At the HSE06 ΔSCF on r2SCAN geometries level, a random atom in non-crystalline In–Ga–Zn oxide with [In]:[Ga]:[Zn] = 2:1:2 (free of defects) (remark: not checked against measurements; a learned potential made the glass) shows a Zn 2p core-level binding energy shift relative to the Zn average in the defect-free film (minimum over 8 sites) of -0.22 eV, a Zn 2p chemical shift with respect to the average Zn 2p binding energy in the defect-free film, highest of 8 sites of 0.40 eV, a 1-sigma scatter of the zinc 2p core-electron binding energy shift (ΔCEBE) across 8 sites of 0.21 eV, a Zn 2p core-level shift (CLS) averaged over the 5 sites with 4 O as bonded neighbours and referenced to the mean Zn binding energy in the defect-free film of 0.02 eV and a Zn 2p core-level shift (CLS) averaged over the 3 sites with 5 O as bonded neighbours and referenced to the mean Zn binding energy in the defect-free film of 0.03 eV.
According to harmonic transition-state theory on optB88-vdW//rev-vdW-DF2, the reaction Ru(C2H5)Cp(CO)* → RuCp(CO)* + C2H5* on Ru(0001) (remark: the same calculation in rev-vdW-DF2 missed its lab check on barriers) has a 200 °C forward rate constant, log10(k/s⁻¹) of 10.2, a 300 °C forward rate constant, log10(k/s⁻¹) of 10.7, a 400 °C forward rate constant, log10(k/s⁻¹) of 11.1 and a log10 of the reverse reaction rate per site in s⁻¹ at unit coverages and 300 °C of 4.5.
At the rev-vdW-DF2 level, SiF3N(CH3)2(ads) on CoSi(100) with Co/Si termination shows a ΔE_ZPE,ads of 0.04 eV, a net charge of the adsorbed species by Bader analysis of 0.00 e, a ΔΦ_ads at an area of 1.17 nm² per adsorbate of -0.48 eV and a highest adsorbate normal-mode frequency (harmonic approximation) of 3033 cm-1.
According to HSE06 + transition-state theory with r2SCAN prefactors, V_O in amorphous In-Ga-Zn-O (In:Ga:Zn = 3:1:1 at. ratio) (structure 3, 168 atoms per cell) (remark: a learned potential made the glass; not checked against measurements; the highest saddle's energy is only estimated) has an activation energy for defect diffusion (charge +2, 100–400 °C) of 1.38 eV and a log10 D0 (cm²/s), q = +2, 100–400 °C of -1.0.
According to ωB97M-V//ωB97X-D3(BJ), gaseous ReO2F (name: fluorodioxorhenium) has a Re 5d contribution to the hole orbital after ionisation without geometry relaxation of 62 %, a Re 6s contribution to the hole orbital after ionisation without geometry relaxation of 29 %, an O 2p contribution to the hole orbital after ionisation without geometry relaxation of 8 % and a root-mean-square radius of the orbital emptied on vertical ionisation of 1.3 angstrom.
According to RPBE, a lone Cu adatom on the Au-alloyed Co(0001) surface, with Au in 25% of top-layer sites (remark: the added element's arrangement is assumed) has a nearest Co neighbor distance in the transition-state geometry of the most favorable hop of 2.27 angstrom, a height above the topmost atom of the clean surface at the saddle point of the lowest-barrier hop of 1.57 angstrom, a Bader charge at the saddle point of the lowest-barrier hop of 0.17 e and an absolute Hirshfeld spin moment of the adatom at the saddle point of the easiest hop of 0.04 μB.
According to HSE06 + Boltzmann transport with a constant mean free path, YRh3Si2 (P6/mmm, hexagonal) (r²SCAN geometry) (remark: the same calculation in r2SCAN missed its lab check; so anisotropic that a polycrystal's value can lie far from the mean) has an ordinary low-field Hall coefficient RH for B ∥ a at 295 K (negative for electrons) of 1.17 ×10⁻¹⁰ m³/C, a normal Hall coefficient at 295 K in a weak magnetic field parallel to c (negative for n-type conduction) of -13.7 ×10⁻¹⁰ m³/C and a directionally averaged low-field Hall coefficient R0 at T = 295 K of -3.79 ×10⁻¹⁰ m³/C.
According to harmonic transition-state theory on r2SCAN+rVV10//rev-vdW-DF2, the elementary step CH2NH* → CH2N* + H* at the Al/Ni-terminated (110) surface of NiAl (remark: the same calculation in rev-vdW-DF2 missed its lab check on barriers) has a 200 °C forward rate constant, log10(k/s⁻¹) of 4.9, a 300 °C forward rate constant, log10(k/s⁻¹) of 6.5, a 400 °C forward rate constant, log10(k/s⁻¹) of 7.5, a log10 of the reverse reaction rate per site in s⁻¹ at unit coverages and 300 °C of 1.2 and a log₁₀ of the surface reaction probability per collision from the gas phase at 300 °C of -0.2.
According to r2SCAN-D4//ωB97X-D3(BJ), the gas-phase dissociative ionization e⁻ + FeCp(SiH3)(CO)2 → Fe(SiH3)(CO)2⁺ + Cp + 2 e⁻ (remark: not checked against measurements; the double hybrid and the other functionals disagree) has a thermochemical onset at 0 K of 11.95 eV.
At the ωB97M-V//ωB97X-D3(BJ) level, the gas-phase dissociative electron attachment e⁻ + nOctSH → CH3CH2CH2CH2CH2CH2CH2⁻ + CH2SH (parent molecule: 1-octanethiol) (remark: not checked against measurements) shows a thermochemical onset at 0 K of 3.48 eV.
According to CCSD(T)//ωB97X-D3(BJ), the gas-phase dissociative ionization e⁻ + ZrCpH3 → ZrH3 + Cp⁺ + 2 e⁻ (remark: not checked against measurements) has a thermochemical onset at 0 K of 13.21 eV.
According to r2SCAN, O-vacancy defect in a-InGaZnO4 cooled at 3 K ps⁻¹ (O–(2 In, 2 Zn) sites, mean value) (remark: a learned potential made the glass; not checked against measurements) has an energy relative to the mean O site, charge state +2 of -0.02 eV.
According to r2SCAN+rVV10, tBuNH2 adsorbed on bare Cu(111) (1.14 intact molecules per nm²) has an energy cost of deforming the surface to its adsorbed geometry of 0.09 eV, an adsorbate preparation energy of 0.04 eV, a ΔE_int of the deformed adsorbate and slab of -1.23 eV and a nonlocal dispersion component of E_ads of -0.42 eV.
According to PBE0-D3(BJ), the gas-phase reaction InEt → InH + C2H4 (remark: not checked against measurements; the saddle lies below the separated products) has a one-step enthalpic barrier at 298 K of 99.0 kJ mol⁻¹ and a molar entropy of activation for one step at 298 K and 1 bar of -12 J/(mol K).
According to PBEsol ΔSCF on r2SCAN geometries, an O atom (bonded to 1 Ti at 1.94 Å and 2 Hf at 2.02 to 2.29 Å; 5.2 Å from the defect's centre; 2.0 Å into the monoclinic HfO2(010) from the electrode's outer plane) at an O vacancy (4.3 Å into the monoclinic HfO2(010) from the electrode's outer plane) in a stack of monoclinic HfO2(010) between TiN(001) electrodes with 3.7 more O per nm² (remark: atoms' shifts narrowly missed their lab check; one small model of the interface; includes a wider rearrangement of the stack) has an EB(O 1s, with defect) − EB(O 1s, same atom without defect) of 0.39 eV, an initial-state part of the defect-induced O 1s BE shift (same atom, with vs. without the defect) of 0.25 eV and a final-state relaxation contribution to the O 1s BE shift vs. the same atom with no defect of 0.14 eV.
At the rev-vdW-DF2//r2SCAN+rVV10 level, H2 adsorbed on β-Si3N4(0001) with 6.0 NH2 and 6.0 NH per nm² (coverage 0.67 per nm², intact) (remark: not checked against measurements) shows a ΔE_ads (negative means binding) of -0.07 eV.